Within r²SCAN-D4//ωB97X-D3(BJ), the gas-phase protolysis NbCp(CO)4 + N2H4 → Nb(NH2NH)(CO)4 + CpH (remark: the same calculation in ωB97M-V missed its lab check on activation energies; the saddle lies below the separated products) is found to have an enthalpy of the singlet transition state relative to the separated reactants at 298 K of 95.7 kJ/mol. wurtzite GaN with Zn on 8.33% of the cation sites and Hf on 8.33% of the cation sites ((0001) film at -2% biaxial strain, one quasi-random Ga40Zn4Hf4N48 cell) was studied in r²SCAN+rVV10, where its Bader charge of Hf (average) equals 2.31 e and its Bader charge of N (average) equals -1.68 e. A Zn atom (bonded to 4 O; 3.07 Å from the defect) at an O vacancy holding one H (charge +1; as H on metal; the missing O was bonded to 1 In and 3 Zn; nearest metals Zn at 2.0 Å, In at 2.2 Å, Zn at 2.3 Å, In at 3.0 Å and Zn at 3.1 Å) in non-crystalline In-Zn oxide of metal composition In:Zn = 1:1 was studied in r2SCAN (remark: such values missed their lab check; a learned potential made the glass; includes a lasting rearrangement of the glass), where its zinc-67 quadrupolar coupling C_Q equals -20.5 MHz and its asymmetry parameter η of the electric field gradient tensor equals 0.83. Within r²SCAN on r²SCAN+rVV10 geometries, the reaction Si-H + HBr → Si-Br + H2 of one molecule with one Si-H bond in hydrogenated amorphous Si network (H12Si108) in which 10% of the atoms are H (site-averaged over 2 representative bonds) (remark: barely checked against measurements; a learned potential made the glass; some cells of the glass have a lower form; probably about 0.2 eV too low, to judge by coupled cluster on molecules; the molecule may have easier ways to react) is found to have a transition-state energy relative to the gas-phase molecule and pristine glass of 1.59 eV. Within HSE06 on r²SCAN geometries, an O atom (bonded to 2 In, 1 Ga and 1 Zn; 2.71 Å from the defect) at an O vacancy holding one H (charge -1; as H on metal; the missing O was bonded to 1 Ga and 3 Zn; nearest metals Zn at 1.7 Å, Ga at 2.1 Å, Zn at 2.5 Å, Zn at 2.8 Å and In at 2.8 Å) in a-In–Ga–Zn–O with cation ratio In:Ga:Zn = 2:1:2 (remark: such values missed their lab check; a learned potential made the glass; it may ionize in a larger cell; metals trap two of the electrons, and in HSE06 such forms are almost never as stable as charge +1) is found to have a C_Q(¹⁷O) of -2.42 MHz. Within HSE06-D3(BJ)//r²SCAN+rVV10, the reaction Sn* + 4 F* + 3 H(Me2amd)(g) → Sn vacancy + SnF(Me2amd)3(g) + 3 HF(g) (Me2amd = N,N'-dimethylacetamidinate) at a top Sn atom (originally bonded to 6 F) on SnF4(001) slab (simulation cell with a 1.65 nm² cross-section parallel to the surface) (remark: r2SCAN+rVV10 missed its lab check on which materials etch) is found to have a net reaction energy per atom removed of 3.87 eV. An O atom (bonded to 3 In; to 3 In and 1 Zn without the defect; 2.78 Å from the defect) at an O vacancy with one H 2.9 Å away (charge -1; as H on metal; the missing O was bonded to 3 In and 1 Zn; the metals nearest to the vacant site are In at 1.9 Å, In at 2.1 Å, Zn at 2.2 Å, In at 2.2 Å and In at 3.6 Å) in a-In–Ga–Zn–O with cation ratio In:Ga:Zn = 4:1:1 was studied in r2SCAN (remark: not checked against measurements; a learned potential made the glass; it may ionize in a larger cell; metals trap two of the electrons, and in HSE06 such forms are almost never as stable as charge +1; without the cell's charged background, about 0.2 eV higher per unit of positive charge; with the core hole its sign may differ), where its O 1s XPS binding energy shift (initial-state approximation) referenced to the mean of all O sites in the defect-free film equals -0.28 eV and its change in the atom's initial-state O 1s binding energy on introducing the defect equals -0.10 eV. Within HSE06 ΔSCF, an O atom (bonded to 3 Al at 1.70 to 1.93 Å; 5.0 Å from the defect's centre; 5.2 Å into the amorphous Al2O3 from the interface) at an O vacancy (charge 0; 0.8 Å into the amorphous Al2O3 from the interface) in a stack of Al2O3 on the cation-terminated In0.5Ga0.5As(001) surface (remark: atoms' shifts narrowly missed their lab check; one small model of the interface; the alloy is an ordered stand-in; atoms move off their sites) is found to have an O 1s core-electron binding energy shift (ΔCEBE), zeroed at the interior average of the amorphous Al2O3 film without the defect of -0.27 eV. Within r²SCAN+rVV10, the reaction H(g) + CH3* → CH4(g) (abstraction by a radical) at a surface Si atom on 3C-SiC(001)-2×1, otherwise covered with H (H on an adjacent Si, 1.52 nm² surface cell) is found to have a d(H–C) at the TS (bond formed) of 1.53 Å, a TS bond length of the Si–C bond that is cleaved of 2.16 Å and a lower bound on ν_imag at the transition state of 1213 cm⁻¹. the gas-phase abstraction Cu(P(CH3)3)(acac) + OH → Cu(CH3C(O)CHC(CH2)O)(P(CH3)3) + H2O (acac: acetylacetonate) was studied in ωB97X-D3(BJ), where its ΔS_rxn at 298 K and 1 bar equals 7.4 J/(mol K) and its change in zero-point energy on reaction equals -1.7 kJ/mol. An In atom (bonded to 6 O; to 5 O without the defect; 2.57 Å from the defect) at interstitial H (charge -1; as a hydroxyl; nearest metals In at 2.4 Å, In at 2.6 Å, In at 2.6 Å, In at 2.9 Å and In at 2.9 Å) in In2O3 with an amorphous structure was studied in HSE06 on r²SCAN geometries (remark: such values missed their lab check, which had only other elements; a learned potential made the glass; it may ionize in a larger cell; metals trap two of the electrons, and in HSE06 such forms are almost never as stable as charge +1; includes a lasting rearrangement of the glass), where its ¹¹⁵In C_Q equals -147 MHz. Within RPBE on r²SCAN geometries, vacancy-mediated Fe diffusion in NbN (P-6m2) (Nb sublattice, paired with V_Nb, rich limits at the elemental references or the onset of spontaneous vacancy formation, other compounds not considered) (remark: the same calculation in r2SCAN missed its lab check; diffusion in real samples may be far faster) is found to have a Q with thermal equilibrium vacancies (Nb-rich limit) of 5.24 eV and a Q with thermal equilibrium vacancies (N-rich limit) of 3.33 eV. an isolated W adatom on Ir(111) under 1.5% biaxial tensile strain was studied in PBEsol (remark: not checked against measurements), where its adatom migration barrier for hopping in the most favourable direction equals 0.690 eV. The N-N pair (N_O–N_O) in rhombohedral perovskite LaAlO3 (energetically preferred configuration in each charge state) was studied in DD-r²SCAN (remark: rough, as the host's stress is far from linear; not checked against measurements), where its rate of change with pressure of ET − EV for the (+3/+2) level equals -28 meV/GPa and its d[EC − ε(+3/+2)]/dP equals 20 meV/GPa. Within HSE06, an In vacancy near the interface of Al2O3 on In-terminated InP(001) (at 0.2 Å into InP off interface 1, the cation-terminated InP (001) upper face bordering Al2O3, with bonds to 3 O and 2 P) (remark: one site in one model; a metastable level; not converged with the cell's size; a charge may be bound only by the small cell; this method missed its lab check) is found to have a Fermi level position above the InP VBM where the stable charge state changes between -2 and -3 of 1.08 eV, an Ec − E(-2/-3), InP of 0.24 eV, an E(-2/-3) − EV, with EV of amorphous Al2O3 of 2.79 eV and a conduction band minimum of amorphous Al2O3 minus the (-2/-3) charge transition level of 2.64 eV. Within r2SCAN, an O atom (bonded to 3 In; 2.91 Å from the defect) at interstitial H (charge +1; as a hydroxyl; nearest metals In at 2.8 Å, Zn at 2.8 Å, In at 2.9 Å, Ga at 3.4 Å and In at 3.7 Å) in amorphous In-Ga-Zn oxide (In:Ga:Zn = 10:1:1) (remark: not checked against measurements; a learned potential made the glass; includes a lasting rearrangement of the glass; without the cell's charged background, about 0.2 eV higher per unit of positive charge; with the core hole its sign may differ) is found to have an O 1s XPS binding energy shift (initial-state approximation) referenced to the mean of all O sites in the defect-free film of -0.42 eV and a change in the atom's initial-state O 1s binding energy on introducing the defect of -0.21 eV. Within RPBE + transition-state theory with r²SCAN vibrations, the W vacancy at the Si-terminated C11b WSi2(101) surface (unreconstructed, termination with the lowest surface energy) (remark: the same calculation in r2SCAN missed its lab check on pure metals' adatoms; a lower path may exist; a lower form of the defect may exist; may depend on the cell's size; may not be converged with the cell's size; uses lower magnetic states in which it wasn't relaxed; this ideal face wouldn't be stable in equilibrium) is found to have a log10 of the defect diffusivity perpendicular to [010] in cm²/s at 300 °C of -31.5, a lg(δD) for surface mass transport, δD in cm³/s, T = 100 °C, across [010], stoichiometric crystal of -69.6, a lg(δD) for surface mass transport, δD in cm³/s, T = 300 °C, across [010], stoichiometric crystal of -47.7 and a lg(δD) for surface mass transport, δD in cm³/s, T = 400 °C, across [010], stoichiometric crystal of -41.6. The reaction O(g) → O(surface) on initially bare Nb(110), after adsorbing 3.3 O per nm² (0.92 nm² cell) was studied in rev-vdW-DF2//r²SCAN+rVV10 (remark: r2SCAN+rVV10 missed its lab check), where its mean energy of reaction for building up this coverage from zero equals -8.06 eV. An O atom (bonded to 2 Ga and 1 Zn; 2.96 Å from the defect) at an O vacancy holding one H (charge -1; as H on metal; the missing O was bonded to 1 Ga and 3 Zn; nearest metals Ga at 1.8 Å, Zn at 2.6 Å, Zn at 2.6 Å, Zn at 2.7 Å and Ga at 2.8 Å) in non-crystalline Ga-Zn oxide of metal composition Ga:Zn = 1:1 was studied in r2SCAN (remark: such values missed their lab check; a learned potential made the glass; metals trap two of the electrons; includes a lasting rearrangement of the glass), where its C_Q(¹⁷O) equals 5.96 MHz and its asymmetry parameter η of the electric field gradient tensor equals 0.43. The reaction H2O(g) → OH* + H* (dissociative adsorption) at two atoms of one trimer (bare As and bare As) on clean (2×2)-reconstructed GaAs(111)B surface (cell cross-section 1.66 nm² parallel to the surface) was studied in transition-state theory on ωB97M-V//r²SCAN+rVV10 (remark: r2SCAN+rVV10 missed its lab check on barriers), where its base-10 logarithm of the per-site rate (s⁻¹, per free site) of barrier crossing from the gas at 1 Torr and 400 °C equals -16.1, its base-10 logarithm of the per-site rate (s⁻¹, per free site) of barrier crossing from the gas at 1 Torr and 550 °C equals -12.5, its base-10 logarithm of the per-site rate (s⁻¹, per free site) of barrier crossing from the gas at 1 Torr and 700 °C equals -10.1 and its log10 of the rate constant in s⁻¹ from the adsorbed state at 400 °C equals -8.9. Vacancy-mediated vanadium diffusion in RuSi (Pm-3m) (Ru sublattice, paired with V_Ru, rich limits at the elemental references or the onset of spontaneous vacancy formation, other compounds not considered) was studied in r2SCAN (remark: this method missed its lab check; an upper bound; diffusion in real samples may be far faster), where its Q with thermal equilibrium vacancies (Ru-rich limit) equals 4.48 eV and its Q with thermal equilibrium vacancies (Si-rich limit) equals 4.21 eV. Within harmonic transition-state theory on optB88-vdW//rev-vdW-DF2, H transfer from adsorbed SiH3N(CH3)2 to the surface, leaving adsorbed SiH2N(CH3)2, on Si-terminated C54-TiSi2(111) already bearing 8.8 CH3 per square nanometer (1.36 nm² of surface per periodic cell) (remark: the same calculation in rev-vdW-DF2 missed its lab check on clean surfaces' barriers; the surface itself rearranges; an adsorbed state may be short-lived; it may split as it lands; the barrier may be far too high, as the path may not begin at the reactant's lowest pose; the layer rearranges into a higher form than its reference, and a lower one may exist; may include a further rebuilding of the surface; may be too fast, as any rise to the separated fragments isn't counted) is found to have a log10 k_fwd (s⁻¹) at 200 °C of -2.4, a log10 k_fwd (s⁻¹) at 300 °C of -0.1 and a log10 k_fwd (s⁻¹) at 400 °C of 1.6. Within r²SCAN+rVV10//rev-vdW-DF2, SiCl3N(C(CH3)(NCH(CH3)2))(CH(CH3)2)* → iPr-amd* + SiCl3* on Ni/Si-terminated NiSi(010) (axes b < a < c) (iPr-amd: N,N'-diisopropylacetamidinate) (remark: the same calculation in rev-vdW-DF2 missed its lab check; a lower, chelated state may have been missed; the path may rise further; only an estimate, as no saddle converged) is found to have a transition-state energy relative to the adsorbed reactant of 1.00 eV. Within r2SCAN, interstitially incorporated Au in amorphous TaB2 (initially placed in the largest voids and relaxed, averaged over sites) (remark: this method missed its lab check; a learned potential made the glass; other atoms move most in some hops; single hops understate the barrier to diffusion) is found to have a lowest hopping barrier (single jump) of 2.11 eV and a saddle-point energy of the lowest-barrier hop relative to bulk Au of 4.22 eV.